We ran HSE06-D3(BJ)//r2SCAN+rVV10 on the reaction O-H* + Mo(NMe2)4 → O-Mo(NMe2)3* + HNMe2 (Mo(NMe2)4 = tetrakis(dimethylamido)molybdenum) on a-HfO₂ slab with 6.7 surface OH per nm² (1.19 nm² periodic slab model) (remark: r2SCAN+rVV10 missed its lab check on barriers; a spin crossing wasn't calculated; its electronic state is in doubt; one patch of a glass that a learned potential made; the path was followed in a higher electronic state) and found that its transition-state energy relative to the separated reactants is -1.21 eV.
We ran r2SCAN+rVV10 on tris(cyclopentadienyl)lanthanum adsorbed on a full inhibitor layer of (dimethylamino)trimethylsilane (bound by SiMe3(NMe2) + H* → SiC3H9* + C2H7N; 2.8 per nm²) on amorphous SiO2 with 4.1 OH per nm² (1.45 nm² cell) (remark: one patch of a glass that a learned potential made; the slab has a lower form) and found that its d(La_mol···H_inh), shortest is 2.74 Å, its height of the precursor's La relative to the undisturbed layer's topmost non-H atom is 1.7 Å and its net Bader charge of the adsorbed molecule is 0.01 e.
We ran transition-state theory on rev-vdW-DF2//r2SCAN+rVV10 on the reaction C2F3O2* + H2O → CF3COOH + OH* at a full inhibitor layer of CF3COOH (bound by CF3COOH → C2O2F3* + ½ H2; 6.3 per nm²) on bare Ru(0001) (1.57 nm² cell, gas at 10 Pa) (remark: r2SCAN+rVV10 missed its lab check on layers' densities and losses) and found that its E_a(from adsorbed state, 250 °C) in the Arrhenius rate law is 1.10 eV, its log10 of the rate constant from the adsorbed state in s⁻¹ at 250 °C is 2.4, its log10(k_rev/s⁻¹) at 250 °C is 11.6 and its log10 of the reaction probability at 250 °C is -5.7.
We ran rev-vdW-DF2//r2SCAN+rVV10 on tetrakis(dimethylamido)hafnium adsorbed on F-terminated TiN(111) (a full F monolayer on the sites of the next N layer) (0.93 nm² periodic slab model) (remark: not checked against measurements) and found that its molecular adsorption energy (negative if bound) is -0.55 eV.
When the reaction C2H5S* → C2H5* + S* at a full inhibitor layer of diethyl disulfide (bound by Et2S2 → 2 C2H5S*; 2.7 per nm²) on bare copper(111) (1.48 nm² periodic slab model) is calculated with transition-state theory on r2SCAN+rVV10 (remark: this method missed its lab check on layers' densities and losses; with estimated vibrations), the E_a(forward, 250 °C) in the Arrhenius rate law is 1.13 eV, the base-10 logarithm of the forward frequency factor in s⁻¹ at 250 °C is 13.1, the decadic logarithm of the rate constant for the forward step in s⁻¹ at 250 °C is 2.2 and the lg(r_f / s⁻¹) per site, reverse reaction excluded, T = 250 °C is 2.2.